compound & space group & case & theory & remark & result \\
\hline
loss of one H atom from adsorbed PH₃ to the surface, forming PH₂* and H*, on Si-terminated MoSi₂(112) in the tetragonal phase & - & - & harmonic transition-state theory on optB88-vdW//rev-vdW-DF2 & the same calculation in rev-vdW-DF2 missed its lab check on barriers; the saddle has no imaginary mode on a rigid slab & log10 of the forward rate constant in s⁻¹ (200 °C) 9.3; log10 of the forward rate constant in s⁻¹ (300 °C) 9.6; log10 of the forward rate constant in s⁻¹ (400 °C) 9.8; log10 of the backward rate constant in s⁻¹ (300 °C, per site at unit coverages) 1.7; log10 of the reaction probability per collision from the gas (300 °C) -1.0 \\
a free-standing (210) film of 6 cation layers cut from brookite (Pbca) TiO2 & - & indexed on a 9.2 × 5.4 × 5.1 Å cell, bare & LDA on r2SCAN+rVV10 geometries & not checked against measurements; these methods wrongly put other TiO2 phases below rutile & energy relative to the bulk rutile (P42/mnm) phase 155.0 meV per cation; energy of the crystal that it was cut from relative to the bulk rutile (P42/mnm) phase -31.7 meV per cation \\
tetragonal HfCd & P4/nmm & at the r2SCAN equilibrium geometry & LAK & - & ballistic conductance per area (across the (001) plane) 0.349 ×10¹⁵ S/m²; ballistic conductance per area (across the (100) plane) 0.429 ×10¹⁵ S/m²; ballistic conductance per area (across the (110) plane) 0.468 ×10¹⁵ S/m²; ballistic conductance per area (across the (101) plane) 0.431 ×10¹⁵ S/m²; ballistic conductance per area (across the (111) plane) 0.472 ×10¹⁵ S/m² \\
ZrO₂:Lu (Pca2₁, 18.8% cation-site substitution, 4.69% of O sites vacant for charge balance) & - & zero stress, one Zr₂₆Lu₆O₆₁ special quasirandom structure (SQS) & r²SCAN & not checked against measurements; the polar phase is strongly distorted & mean optical permittivity 4.80 \\
P4mm PbTiO₃(001) ferroelectric capacitor with SrO-terminated SrRuO₃(001) top and bottom electrodes in short circuit & - & 17 cation planes thick, ending in TiO2, cubic perovskite SrRuO3 strained to fit the film, abrupt single-domain model, with Zr in place of all the outermost cations at its top interface, polarized away from the top interface & RPBE on r2SCAN+rVV10 geometries & not checked against measurements; sensitive to spin; carriers spilled into the film in r2SCAN+rVV10, so barriers and fields reflect a pinned band edge, not the interface & out-of-plane electric field in the film (negative if it opposes the polarization) -3.4 MV/cm \\
aqueous reaction CH3COOH + Al(OH)2(NHAl(OH)2(H2O))(H2O) → Al(OH)2(OC(O)(CH3))(H2O) + Al(OH)2(NH2)(H2O) & - & 1 M in pure H2O, no dissociation, no explicit solvent waters & DLPNO-CCSD(T)/CBS//B3LYP-D4 plus ωB97M-V/SMD solvation & checked against only a few measurements & Gibbs energy of reaction at 25 °C -45.8 kJ/mol \\
α-Ga₂O₃ & - & B atom occupying a Ga lattice site (B_Ga), isotropic average, 1×10²⁰ cm⁻³ neutral defects, B displaced from the lattice site after relaxation & r2SCAN + T-matrix and Boltzmann transport & this method missed its lab check; the change in the bonds probably reaches beyond the atoms calculated & reduction of the lattice thermal conductivity at 300 K 15 %; added thermal resistivity at 300 K 11 m K/kW \\
hexagonal AlN & P6₃mc & wurtzite, uniaxial compression along [21̄1̄0], all other stress components relaxed & r²SCAN & - & volume change (at 0.8% compressive strain) -0.4 %; volume change (at 2% compressive strain) -1.1 %; volume change (at 4% compressive strain) -2.3 %; volume change (at 6% compressive strain) -3.5 %; volume change (at 8% compressive strain) -4.8 %; volume change (at 10% compressive strain) -6.2 % \\
one Zn atom on suspended single-layer 1H-WSe₂ containing one W vacancy & - & at its adsorption site for approach from above & r2SCAN+rVV10 & - & Bader charge of Zn 0.86 e; Hirshfeld moment of Zn 0.05 μB; net spin moment 2 μB; shortest Zn-Se distance 2.59 Å \\
Pt adatom on a free-standing 1T-PtSe₂ monolayer containing a single top-layer Se vacancy & - & at its adsorption site for approach from above & r2SCAN+rVV10 & - & Bader charge of Pt -0.07 e; Hirshfeld moment of Pt 0.00 μB; net spin moment 0 μB; shortest Pt-Pt distance 2.55 Å \\
gas-phase reaction Mg(acac)2(NCMe) → Mg(acac)2 + MeCN & - & NCMe: acetonitrile, acac: acetylacetonato & a collision-limit estimate on CCSD(T)//PBE0-D3(BJ) & not checked against measurements & log10 of an upper bound on the high-pressure rate constant in s⁻¹ (200 °C) 12.9 \\
non-crystalline In–Ga–Zn oxide with [In]:[Ga]:[Zn] = 4:2:3 & - & O atom (bonded to 3 Ga and 1 Zn at 1.86 to 2.31 Å), pristine structure from quench run 6 & r²SCAN & such values missed their lab check; a learned potential made the glass & quadrupole coupling C_Q of ¹⁷O 2.73 MHz; field-gradient asymmetry η 0.66 \\
isolated slab with 6 metal-atom layers built from bulk ferroelectric Pca21 ZrO₂ in the (001) orientation & - & bare slab, polar direction along c, face labels follow the polarization of the bulk-truncated structure & r2SCAN+rVV10 & not checked against measurements; the film left that phase as it relaxed, and what it became depends on the search & mean cation Bader charge in cation layer 1 (counted from the polarization's positive face) 2.60 e; mean cation Bader charge in cation layer 2 (counted from the polarization's positive face) 2.66 e; mean cation Bader charge in cation layer 3 (counted from the polarization's positive face) 2.67 e; mean cation Bader charge in cation layer 4 (counted from the polarization's positive face) 2.67 e; mean cation Bader charge in cation layer 5 (counted from the polarization's positive face) 2.66 e; mean cation Bader charge in cation layer 6 (counted from the polarization's positive face) 2.60 e \\
tetragonal WSi₂ & I4/mmm & freestanding 1.17 nm (001) film, atomic layers: 9, termination: Si on W (both faces), unrelaxed first interlayer spacing: 1.29 Å, temperature: 300 K, current direction: [010] & r²SCAN & not checked against measurements & ballistic conductance per width (Fermi level shifted by -0.2 eV) 7.01 G₀/nm; ballistic conductance per width (Fermi level shifted by -0.1 eV) 5.43 G₀/nm; ballistic conductance per width (Fermi level shifted by +0.1 eV) 5.17 G₀/nm; ballistic conductance per width (Fermi level shifted by +0.2 eV) 6.72 G₀/nm \\
P(OMe)3 adsorbed on hydroxylated α-Al2O3(0001), with 15.3 bridging OH per nm² & - & coverage 0.73 × 10¹⁴ cm⁻², molecular state & r2SCAN+rVV10 & not checked against measurements & adsorption energy (negative if bound) -0.82 eV \\
non-crystalline In–Ga–Zn oxide with [In]:[Ga]:[Zn] = 3:1:2 & - & In atom (bonded to 5 O; 3.54 Å from the defect) at an O vacancy (charge 0; the missing O was bonded to 1 In, 1 Ga and 2 Zn; nearest metals Ga at 1.8 Å, Zn at 1.9 Å, Zn at 2.4 Å, In at 2.5 Å and In at 3.4 Å) & r²SCAN & not checked against measurements; a learned potential made the glass; with the core hole its sign may differ & initial-state In 1s binding-energy shift (relative to its element's mean in the defect-free film) 0.45 eV; initial-state In 1s binding-energy shift (relative to the same atom without the defect) 0.06 eV \\